unsupported 6-cation-layer (001) slab cleaved from ferroelectric o-ZrO₂ (Pca21), bulk P ∥ c, 1 HF/face taken up in a 27 Å² cell, P+ and P− faces as cut | one-shot HSE06 on r2SCAN+rVV10 orbitals and geometries (remark: not checked against measurements) | energy of the crystal that it was cut from relative to the bulk monoclinic (P21/c) phase 62.4 meV per cation
a free-standing (101) film of 5 cation layers cut from tetragonal (P42/nmc) HfO2, indexed on a 3.6 × 3.6 × 5.2 Å cell, with 3 H2O taken up on each face per 45 Å² cell | PBEsol on r2SCAN+rVV10 geometries (remark: not checked against measurements) | energy of the crystal that it was cut from relative to the bulk monoclinic (P21/c) phase 134.8 meV per cation
a free-standing (111) film of 5 cation layers cut from polar orthorhombic (Pca21) Hf0.5Zr0.5O2, polar axis c, Hf and Zr in alternate planes, with 1 HCl taken up on each face per 45 Å² cell | LDA on r2SCAN+rVV10 geometries (remark: not checked against measurements) | energy of the crystal that it was cut from relative to the bulk monoclinic (P21/c) phase 43.3 meV per cation